HfSiC2 in #8 was studied in SevenNet-0 (machine-learned potential), where its softest optical mode frequency at q = 0 (negative if unstable) equals 57.61 cm-1.

ordered Sn0.25Ge0.5Si0.25O2 in #47 (-0.75% biaxial strain parallel to (001)) was studied in DFT-PBE, where its softest optical mode frequency at q = 0 (negative if unstable) equals 102.4 cm-1, its mean electronic dielectric constant ε∞ equals 4.288 and its direction-averaged n(0) equals 2.071.

Within SevenNet-l3i5 (machine-learned potential), Cu2Mn2AsPb in #99 is found to have a softest optical mode frequency at q = 0 (negative if unstable) of 67.26 cm-1.

Within EAM (force field), CoPd in #187 (+0.75% strain applied along the [0001] axis) is found to have a softest optical mode frequency at q = 0 (negative if unstable) of 114.5 cm-1.

A sheet of BiSbSeTe2 (ε_biax = +2% in plane) was studied in DFT-PBE, where its softest optical mode frequency at q = 0 (negative if unstable) equals 34.73 cm-1.

Within PBE+D3(BJ), a sheet of Sb2SSeTe (ε_biax = +1.5% in plane) is found to have a softest optical mode frequency at q = 0 (negative if unstable) of 46.69 cm-1.

Ir2GaSb in #187 was studied in DFT-PBE, where its softest optical mode frequency at q = 0 (negative if unstable) equals 86.75 cm-1.

MoC2 in #180 was studied in PET-MAD-S 1.6 (machine-learned potential), where its softest optical mode frequency at q = 0 (negative if unstable) equals -648.5 cm-1.

Ga3Zn in #221 was studied in SevenNet-l3i5 (machine-learned potential), where its softest optical mode frequency at q = 0 (negative if unstable) equals 44.04 cm-1.

Ga4AsN3 in #215 was studied in DFT-PBEsol, where its softest optical mode frequency at q = 0 (negative if unstable) equals 128.2 cm-1.

Within PET-OMat-S (machine-learned potential), Ba2TiFeO6 in #123 is found to have a softest optical mode frequency at q = 0 (negative if unstable) of -195.0 cm-1.

Within DFT (LDA), Mg5ZnO6 in #164 is found to have a softest optical mode frequency at q = 0 (negative if unstable) of 100.8 cm-1, a mean electronic dielectric constant ε∞ of 3.354, a direction-averaged n(0) of 1.831 and an extraordinary minus ordinary refractive index of -0.015.

HfSSe in #156 (+1% biaxial strain parallel to (0001)) was studied in DFT (LDA), where its softest optical mode frequency at q = 0 (negative if unstable) equals 110.2 cm-1.

PbSiC2 in #156 (keeping the SnSiC2 lattice) was studied in DFT-PBEsol, where its softest optical mode frequency at q = 0 (negative if unstable) equals 128.6 cm-1.

ordered W0.5Mo0.5O3 in #38 (under 4.5 GPa pressure) was studied in DFT-PBE, where its softest optical mode frequency at q = 0 (negative if unstable) equals 52.91 cm-1, its mean electronic dielectric constant ε∞ equals 6.017 and its direction-averaged n(0) equals 2.453.

Ba6SnPbO2 in Fm-3m was studied in SevenNet-0 (machine-learned potential), where its softest optical mode frequency at q = 0 (negative if unstable) equals 14.63 cm-1.

Within DFT-PBEsol, LaCu2In in #225 (-4.5% strain along the [111] axis, no transverse cell relaxation) is found to have a softest optical mode frequency at q = 0 (negative if unstable) of 89.17 cm-1.

MoPt in #123 was studied in DFT (LDA), where its softest optical mode frequency at q = 0 (negative if unstable) equals 138.6 cm-1.

Within PET-OMAD-S (machine-learned potential), AlGa3SbP3 in R3m is found to have a softest optical mode frequency at q = 0 (negative if unstable) of 76.37 cm-1.

MgCd2PAs in #156 (+2.4% strain applied along the [11-20] axis) was studied in DFT-PBEsol, where its softest optical mode frequency at q = 0 (negative if unstable) equals 69.04 cm-1.

Within GFN1-xTB (tight binding), a sheet of platinum(IV) sulfide (ε_biax = +4.8% in plane) is found to have a softest optical mode frequency at q = 0 (negative if unstable) of 245.7 cm-1.

Within DFT-PBE, fluorite-type PtGa2 in Fm-3m (+0.8% biaxial strain in the (001) plane) is found to have a softest optical mode frequency at q = 0 (negative if unstable) of 151.9 cm-1.

Within DFT-PBE, ordered PbSe0.5Te0.5 in #160 (keeping the Hg2SeTe lattice) is found to have a softest optical mode frequency at q = 0 (negative if unstable) of 35.97 cm-1.

Within MACE-MPA-0 (machine-learned potential), PbCl2-type barium iodide (+1.5% biaxial strain parallel to (001)) is found to have a softest optical mode frequency at q = 0 (negative if unstable) of 16.76 cm-1.

Within MACE-MPA-0 (machine-learned potential), CaZn2PAs in P3m1 is found to have a softest optical mode frequency at q = 0 (negative if unstable) of 76.44 cm-1.

HgZn5Se3Te3 in #156 was studied in Stillinger-Weber (force field), where its softest optical mode frequency at q = 0 (negative if unstable) equals 27.15 cm-1.

In6AlN7 in #119 was studied in PET-OMAD-S (machine-learned potential), where its softest optical mode frequency at q = 0 (negative if unstable) equals 59.87 cm-1.

Within Tersoff (force field), 4H-germanium (+1.5% biaxial strain parallel to (10-10)) is found to have a softest optical mode frequency at q = 0 (negative if unstable) of 74.87 cm-1.

Within PET-MAD-S 1.6 (machine-learned potential), ordered In0.4Ga0.6Sb in #160 is found to have a softest optical mode frequency at q = 0 (negative if unstable) of 28.48 cm-1.

Ge6S3Se2Te in #123 was studied in SevenNet-l3i5 (machine-learned potential), where its softest optical mode frequency at q = 0 (negative if unstable) equals -160.0 cm-1.

Within SevenNet-0 (machine-learned potential), LaYGa2O6 in #164 is found to have a softest optical mode frequency at q = 0 (negative if unstable) of 88.68 cm-1.

SnSiGe2 in P3m1 (+2% biaxial strain in the (0001) plane) was studied in DFT (LDA), where its softest optical mode frequency at q = 0 (negative if unstable) equals 47.10 cm-1.